DFT (r2SCAN) gives O incorporated on the N sublattice next to S incorporated on the N sublattice in AlN (lowest-energy configuration for each charge state) (remark: the pair may not be bound; not checked against measurements) a defect relaxation volume in charge state +2 at EF = E_VBM of 12.0 Å³, a relaxation volume at charge +2, Fermi level at the bottom of the conduction band of 25.5 Å³, a rate of change of the formation energy with equibiaxial tensile strain in (001), charge +2, Fermi level at the top of the valence band of -70 meV/% and a dE_f/dε (uniaxial stress ∥ [100], tensile ε > 0, q = +2, EF = E_VBM) of -25 meV/%. DFT (r2SCAN) gives Sr incorporated on the La sublattice next to a H interstitial defect in hexagonal La2O3 (lowest-energy configuration for each charge state) (remark: the pair may not be bound; not checked against measurements) a defect relaxation volume in charge state -2 at EF = E_VBM of 5.9 Å³, a relaxation volume at charge -2, Fermi level at the bottom of the conduction band of 5.3 Å³, a rate of change of the formation energy with equibiaxial tensile strain in (001), charge -2, Fermi level at the top of the valence band of -184 meV/%, a dE_f/dε for uniaxial stress ∥ [100] (ε > 0 in tension, q = -2, EF = E_VBM, min. over orientations) of -38 meV/% and a max. dE_f/dε over orientations (uniaxial stress ∥ [100], tensile ε > 0, q = -2, EF = E_VBM) of -29 meV/%. hybrid DFT (HSE06) gives a C interstitial defect in GaAs (lowest-energy configuration for each charge state) (remark: the spin is unsure) a defect relaxation volume for q = 0 of 14.2 Å³, a lowest (most negative or least positive) strain derivative of the formation energy among defect orientations, (001) biaxial tension, q = 0 of -129 meV/%, an upper bound over defect orientations of the formation energy change per unit tensile biaxial strain in the (001) plane, defect charge 0 of 37 meV/%, a rate of change of the formation energy with uniaxial-stress tensile strain along [110], q = 0, lowest value over orientations of -63 meV/% and a highest slope of formation energy vs. tensile strain among defect orientations, uniaxial stress along [110], charge 0 of 58 meV/%. hybrid DFT (HSE06) predicts that F incorporated on the O sublattice next to Ge incorporated on the Si sublattice in quartz (SiO2) [P3_221] (lowest-energy configuration for each charge state) (remark: not checked against measurements) has a defect relaxation volume in charge state +1 at EF = E_VBM of -2.1 Å³, a relaxation volume at charge +1, Fermi level at the bottom of the conduction band of 14.7 Å³, a rate of change of the formation energy with equibiaxial tensile strain in (001), charge +1, Fermi level at the top of the valence band of 12 meV/%, a dE_f/dε for uniaxial stress ∥ [100] (ε > 0 in tension, q = +1, EF = E_VBM, min. over orientations) of -2 meV/% and a max. dE_f/dε over orientations (uniaxial stress ∥ [100], tensile ε > 0, q = +1, EF = E_VBM) of 14 meV/%. DFT (PBEsol) gives an Au interstitial defect in ZnO (at the global minimum of its migration energy profile) (remark: a rival form or path lies close; not checked against measurements) a defect relaxation volume in charge state +1 at EF = E_VBM of 22.0 Å³ and a relaxation volume at charge +1, Fermi level at the bottom of the conduction band of 23.6 Å³. DD-r2SCAN gives Hf incorporated on the In sublattice next to Mg incorporated on the In sublattice in bixbyite In2O3 (lowest-energy configuration for each charge state) (remark: not checked against measurements) a defect relaxation volume for q = 0 of -5.5 Å³, a lowest (most negative or least positive) strain derivative of the formation energy among defect orientations, (001) biaxial tension, q = 0 of 59 meV/%, an upper bound over defect orientations of the formation energy change per unit tensile biaxial strain in the (001) plane, defect charge 0 of 68 meV/%, a rate of change of the formation energy with uniaxial-stress tensile strain along [110], q = 0, lowest value over orientations of 15 meV/% and a highest slope of formation energy vs. tensile strain among defect orientations, uniaxial stress along [110], charge 0 of 29 meV/%. DD-r2SCAN gives interstitial Fe in monoclinic HfO2 [P21/c] (in its lowest form at each charge) (remark: not checked against measurements) a defect relaxation volume in charge state +1 at EF = E_VBM of 6.8 Å³ and a relaxation volume at charge +1, Fermi level at the bottom of the conduction band of 8.0 Å³. DD-r2SCAN predicts that La incorporated on the Hf sublattice next to P incorporated on the Si sublattice in HfSiO4 [I4_1/amd] (lowest-energy configuration for each charge state) (remark: not checked against measurements) has a defect relaxation volume for q = 0 of 15.8 Å³, a dE_f/dε for biaxial strain in the (001) plane, tension positive, q = 0 of -387 meV/%, a rate of change of the formation energy with uniaxial-stress tensile strain along [100], q = 0, lowest value over orientations of -185 meV/% and a highest slope of formation energy vs. tensile strain among defect orientations, uniaxial stress along [100], charge 0 of -182 meV/%. DFT (PBEsol) gives vanadium incorporated on the Ta sublattice next to a Ta monovacancy in WC-type TaN (at the global minimum of its migration energy profile) (remark: not checked against measurements) a defect relaxation volume of -7.3 Å³, a m_loc (solute) of 0.5 Bohr magnetons and a ΔM_tot (defective minus pristine cell) of 0.8 Bohr magnetons. DFT (r2SCAN) predicts that one I atom captured by the C monovacancy in TaC [Fm-3m] (I adjacent to 6 Ta and 12 C) (remark: rough, from a coarse k-mesh) has a defect relaxation volume of 22.1 Å³. hybrid DFT (HSE06) predicts that Sc on In's site next to a vacancy of In in zinc-blende InP [F-43m] (in the lowest form on its migration path) (remark: a rival form or path lies close; the same calculation in r2SCAN missed its lab check) has a defect relaxation volume in charge state -3 at EF = E_VBM of -17.0 Å³ and a relaxation volume at charge -3, Fermi level at the bottom of the conduction band of -59.5 Å³. DFT (r2SCAN) gives a Ge interstitial defect in cuprite (Cu2O) (at the global minimum of its migration energy profile) (remark: a rival form or path lies close; not checked against measurements) a defect relaxation volume in charge state +2 at EF = E_VBM of 17.0 Å³ and a relaxation volume at charge +2, Fermi level at the bottom of the conduction band of 22.8 Å³. hybrid DFT (HSE06) predicts that an Al interstitial defect in MgO (at the global minimum of its migration energy profile) (remark: not checked against measurements) has a defect relaxation volume in charge state +1 at EF = E_VBM of 28.9 Å³ and a relaxation volume at charge +1, Fermi level at the bottom of the conduction band of 39.3 Å³. DFT (PBEsol) gives interstitial Ru in cubic BAs [F-43m] (in the lowest form on its migration path) (remark: not checked against measurements) a defect relaxation volume for q = 0 of 15.0 Å³. DFT (r2SCAN) predicts that a Si-on-C antisite next to a F interstitial defect in 4H-SiC (lowest-energy configuration for each charge state) (remark: not checked against measurements) has a defect relaxation volume in charge state +1 at EF = E_VBM of 22.8 Å³, a relaxation volume at charge +1, Fermi level at the bottom of the conduction band of 23.2 Å³, a rate of change of the formation energy with equibiaxial tensile strain in (001), charge +1, Fermi level at the top of the valence band of -521 meV/%, a dE_f/dε for uniaxial stress ∥ [100] (ε > 0 in tension, q = +1, EF = E_VBM, min. over orientations) of -222 meV/% and a max. dE_f/dε over orientations (uniaxial stress ∥ [100], tensile ε > 0, q = +1, EF = E_VBM) of -202 meV/%. DFT (r2SCAN) predicts that Fe on Si's site in zinc-blende SiGe [F-43m] (an ordered alloy, in its lowest form at each charge) (remark: not checked against measurements) has a defect relaxation volume in charge state -1 at EF = E_VBM of 2.8 Å³, a relaxation volume at charge -1, Fermi level at the bottom of the conduction band of 5.6 Å³, a rate of change of the formation energy with equibiaxial tensile strain in (001), charge -1, Fermi level at the top of the valence band of -19 meV/% and a dE_f/dε (uniaxial stress ∥ [110], tensile ε > 0, q = -1, EF = E_VBM) of -9 meV/%. DFT (PBEsol) predicts that an Ag interstitial defect in CaF2 [Fm-3m] (at the global minimum of its migration energy profile) (remark: not checked against measurements) has a defect relaxation volume for q = 0 of 24.4 Å³. RPBE gives Sc on Fe's site in bcc Fe [Im-3m] (remark: this method missed its lab check) a defect relaxation volume of 8.2 Å³, a strain derivative of the formation energy under tensile biaxial strain in the (110) plane of -101 meV/% and a slope of defect formation energy vs. axial tensile strain, uniaxial stress in the [100] direction of -27 meV/%. hybrid DFT (HSE06) gives Pt on Si's site next to Sb on Si's site in diamond cubic Si [Fd-3m] (in its lowest form at each charge) (remark: the spin is unsure) a defect relaxation volume in charge state -1 at EF = E_VBM of 10.3 Å³, a relaxation volume at charge -1, Fermi level at the bottom of the conduction band of 13.1 Å³, a lowest (most negative or least positive) strain derivative of the formation energy among defect orientations, (001) biaxial tension, charge state -1, Fermi level at the valence band maximum of -205 meV/%, a biaxial strain coefficient of the defect formation energy ((001) plane, tensile positive), highest value over all orientations, charge state -1, Fermi energy at the valence-band edge of -16 meV/%, a dE_f/dε for uniaxial stress ∥ [110] (ε > 0 in tension, q = -1, EF = E_VBM, min. over orientations) of -112 meV/% and a max. dE_f/dε over orientations (uniaxial stress ∥ [110], tensile ε > 0, q = -1, EF = E_VBM) of 34 meV/%. DD-r2SCAN gives Au incorporated on the Zn sublattice in zinc-blende ZnS (lowest-energy configuration for each charge state) (remark: the spin is unsure; not checked against measurements) a defect relaxation volume in charge state +1 at EF = E_VBM of 7.5 Å³, a relaxation volume at charge +1, Fermi level at the bottom of the conduction band of 17.4 Å³, a lowest (most negative or least positive) strain derivative of the formation energy among defect orientations, (001) biaxial tension, charge state +1, Fermi level at the valence band maximum of -66 meV/%, a biaxial strain coefficient of the defect formation energy ((001) plane, tensile positive), highest value over all orientations, charge state +1, Fermi energy at the valence-band edge of -12 meV/%, a dE_f/dε for uniaxial stress ∥ [110] (ε > 0 in tension, q = +1, EF = E_VBM, min. over orientations) of -64 meV/% and a max. dE_f/dε over orientations (uniaxial stress ∥ [110], tensile ε > 0, q = +1, EF = E_VBM) of -3 meV/%. DFT (r2SCAN) gives C on B's site next to C on B's site in BN [F-43m] (in its lowest form at each charge) (remark: not checked against measurements) a defect relaxation volume for q = 0 of 2.6 Å³, a lowest (most negative or least positive) strain derivative of the formation energy among defect orientations, (001) biaxial tension, q = 0 of -141 meV/%, an upper bound over defect orientations of the formation energy change per unit tensile biaxial strain in the (001) plane, defect charge 0 of -18 meV/%, a rate of change of the formation energy with uniaxial-stress tensile strain along [110], q = 0, lowest value over orientations of -98 meV/% and a highest slope of formation energy vs. tensile strain among defect orientations, uniaxial stress along [110], charge 0 of 80 meV/%. DFT (PBEsol) gives an Ag interstitial defect in AlAs (at the global minimum of its migration energy profile) (remark: a rival form or path lies close; not checked against measurements) a defect relaxation volume in charge state +1 at EF = E_VBM of 13.0 Å³ and a relaxation volume at charge +1, Fermi level at the bottom of the conduction band of 9.3 Å³. DD-r2SCAN predicts that a N-on-O antisite next to an O monovacancy in Si2N2O [Cmc2_1] (lowest-energy configuration for each charge state) (remark: not checked against measurements) has a defect relaxation volume in charge state -1 at EF = E_VBM of -5.0 Å³, a relaxation volume at charge -1, Fermi level at the bottom of the conduction band of -15.1 Å³, a rate of change of the formation energy with equibiaxial tensile strain in (001), charge -1, Fermi level at the top of the valence band of 129 meV/% and a dE_f/dε (uniaxial stress ∥ [100], tensile ε > 0, q = -1, EF = E_VBM) of 72 meV/%. DD-r2SCAN predicts that C incorporated on the O sublattice next to Zr incorporated on the Al sublattice in alpha-Al2O3 (lowest-energy configuration for each charge state) (remark: not checked against measurements) has a defect relaxation volume in charge state -1 at EF = E_VBM of 17.6 Å³, a relaxation volume at charge -1, Fermi level at the bottom of the conduction band of 9.5 Å³, a rate of change of the formation energy with equibiaxial tensile strain in (001), charge -1, Fermi level at the top of the valence band of -617 meV/%, a dE_f/dε for uniaxial stress ∥ [100] (ε > 0 in tension, q = -1, EF = E_VBM, min. over orientations) of -228 meV/% and a max. dE_f/dε over orientations (uniaxial stress ∥ [100], tensile ε > 0, q = -1, EF = E_VBM) of -207 meV/%.